First-principles data

hexagonal P2RuW (P63/mmc, hexagonal) by DFT (PBEsol) => near-Fermi-level density of states (DOS, window half-width ≈ 0.2 eV) 0.477 states/eV per atom, isotropic shear modulus μ (Hill approximation) 101.3 GPa, VRH-averaged elastic modulus E 267.6 GPa, C11 313.1 GPa, C12 201.8 GPa, C13 188.6 GPa